{"compound": "La2BiAs", "space_group": "P4/mmm", "system": "at 2 GPa", "method": "HSEsol", "electronic density of states near the Fermi level (within about 0.2 eV) [states/eV per atom]": 0.061}
{"compound": "AsGePPbSn", "space_group": "No. 1", "system": "keeping the CdSnGePAs lattice", "method": "HSE06", "electronic density of states near the Fermi level (within about 0.2 eV) [states/eV per atom]": 0.253}
{"compound": "AlB2", "space_group": "P6/mmm", "system": "+1% uniaxial strain along [11-20]", "method": "WC", "electronic density of states near the Fermi level (within about 0.2 eV) [states/eV per atom]": 0.124}
{"compound": "Al4GaZn3", "space_group": "No. 166", "system": "+3.6% [1-100]/[11-20] shear strain", "method": "r²SCAN+D3(BJ)+SOC", "electronic density of states near the Fermi level (within about 0.2 eV) [states/eV per atom]": 0.324, "strain energy [meV per atom]": 1.468, "τ [GPa]": 0.848}